[DFT-r2SCAN] Cs2S2 (Immm): energy of formation = -1.13 eV per atom
[r2SCAN+U] CsFeO2 (Ima2): density = 4.93 g/cm³
[DFT-r2SCAN] CuPO4 (C2/c, no. 15): volume = 12.4 Å³ per atom
[G0W0 with spin-orbit coupling] Li4PdPt2O8 (C2/m): calculated band gap = 2.12 eV
[r2SCAN+rVV10] KSc2InSe4 (P6_3/mmc, no. 194): net moment = 0.00 μB per atom
[r2SCAN+rVV10] TaTcTe4 (Pc, no. 7): calculated band gap = 0.63 eV
[DFT-r2SCAN] NaCuMnS2 (P4/nmm, no. 129): volume = 20.1 Å³ per atom
[r2SCAN+rVV10] BaCrO3Cl2 (P1): volume = 20.9 Å³ per atom